At the DD-PBE0 on HSE06 geometries level, an iridium interstitial (Ir_i) in m-hafnium(IV) oxide (charge +2, spin 1/2, about Ci symmetry, nucleus: Hf with 7 O at 2.04 to 2.26 Å, 3.78 Å from the atom with the most spin, mean of 2 alike) (remark: hardly checked against measurements for such a metal; the isotropic part lacks core polarization) shows an isotropic ¹⁷⁷Hf hyperfine coupling a of -1.76 MHz and an axial ¹⁷⁷Hf hyperfine coupling b (A∥ = a + 2b) of -0.08 MHz.